Simulation summary

Crystal & Symmetry & Case & Method & Density of states within about 0.2 eV of the Fermi energy [states/eV per atom] \\
\hline
MgScHf & P4/nmm & (100) surface, 9.5 Å film & HSE06 & 0.763 \\
Ca-Pd-Au compound Ca₂PdAu & - & (010)-cut slab, ~9 Å thick, indexed on the ordered crystal's axes, outermost Au replaced by Pt & PBEsol & 0.344 \\
NiTi & Pnma & (001) surface, 10.1 Å film & HSE06 & 0.618 \\
Sr2MgZn & - & (110) film, about 14 Å thick (on the ordered crystal's own axes), with Hg for the outermost Zn & HSE06 & 0.721 \\